At the r²SCAN+rVV10 level, SbAs2P [Pm] (temperature: 600 K) shows a median velocity of phonons carrying heat along the best-conducting direction of 1.7 km s⁻¹ and a median heat-carrier lifetime in the most thermally conductive direction of 5.8 ps.

According to r²SCAN+U, MnP2O8 [C2/c] (temperature: 300 K) has a median velocity of phonons carrying heat along the best-conducting direction of 3.1 km s⁻¹ and a median heat-carrier lifetime in the most thermally conductive direction of 8.9 ps.

At the r²SCAN level, Na2MgCl4 [Pbam] (temperature: 300 K) shows a median vg (heat carriers, lowest-κ direction) of 1.5 km s⁻¹ and a median τph (heat carriers, lowest-κ direction) of 1.8 ps.

At the r²SCAN level, CaPtTeO6 [P312] (temperature: 600 K) shows a median vg (heat carriers, lowest-κ direction) of 1.6 km s⁻¹ and a median τph (heat carriers, lowest-κ direction) of 8.1 ps.

At the r²SCAN+rVV10 level, Ba2BiInS5 [Cmc2_1] (temperature: 300 K) shows a median velocity of phonons carrying heat along the best-conducting direction of 1.4 km s⁻¹ and a median heat-carrier lifetime in the most thermally conductive direction of 8.7 ps.

According to r²SCAN, RbAu(IO3)4 [C2] (temperature: 300 K) has a median velocity of phonons carrying heat along the best-conducting direction of 1.1 km s⁻¹ and a median heat-carrier lifetime in the most thermally conductive direction of 6.2 ps.

At the r²SCAN+rVV10 level, Sr2ZnSbP [Cmc21] (at 600 K) shows a median vg (heat carriers, lowest-κ direction) of 1.7 km s⁻¹ and a median τph (heat carriers, lowest-κ direction) of 10 ps.

At the r²SCAN level, NdBi2O4Br [P4/mmm] (temperature: 300 K) shows a median vg (heat carriers, lowest-κ direction) of 1.6 km s⁻¹ and a median τph (heat carriers, lowest-κ direction) of 52 ps.